Calculated properties

Formula  Symmetry  Functional  Remark  Result
CaFeSiO4·H2O  Cc  r2SCAN+U  -  net magnetic moment 0.0 μB per atom
Cu2MgYSi2  P-3m1  r²SCAN  -  absorption of a small sphere in water (400 to 700 nm) 14 μm²/μm³; absorption of a small sphere in water (700 to 1350 nm) 8.3 μm²/μm³
Gd2Ba3O5Br2  I4/mmm  r²SCAN  -  quadrupole coupling size (Br) 19.6 MHz; highest NQR line (Br) 9.79 MHz
CrCaBaF7  P2/c  r2SCAN+U  -  electron density of states mass 7.0 m_e; effective density of conduction states at 300 K 4.7e+20 per cm³; distance to the next conduction band of its spin 0.00 eV; distance to the conduction bottom of the other spin 0.83 eV; hole mass 37 m_e; hole density of states mass 15 m_e
Y2CaGeC  P4/mmm  r²SCAN  -  plasma frequency 1.53 eV; rms Fermi velocity 5.32 ×10⁵ m/s; resistivity times mean free path 113 ×10⁻¹⁶ Ω m²; lowest plasma frequency 1.48 eV; highest plasma frequency 1.65 eV; resistivity times mean free path along best axis 102 ×10⁻¹⁶ Ω m²
Bi5Ca  Cmmm  r2SCAN+rVV10  -  states at Fermi level with spin-orbit coupling 0.44 per eV per atom
RuGdGe  Pnma  r²SCAN  metallic, and in good metals electrons carry most of the heat  bulk over shear modulus 2.40; longitudinal sound speed 4.50 km/s; transverse sound speed 2.33 km/s; mean sound speed 2.61 km/s; Debye temperature 291 K; minimum lattice thermal conductivity 0.72 W/(m K)
BaPd2PtGa4  R-3m  r²SCAN  -  colour CIELAB (L*) 80; colour CIELAB (a*) -1; colour CIELAB (b*) 23; colour CIELAB (C*) 23
Ga5WTi6  C2/m  r²SCAN  -  absorption of a small sphere in water (400 to 700 nm) 13 μm²/μm³; absorption of a small sphere in water (700 to 1350 nm) 4.5 μm²/μm³
PtIr2La6  P-31m  r²SCAN  -  volume 34 Å³ per atom
Ni5HfGe  P4/mmm  r²SCAN  -  formation energy -0.3 eV per atom
MnPd4Au7  P-1  r²SCAN  -  bulk modulus 159 GPa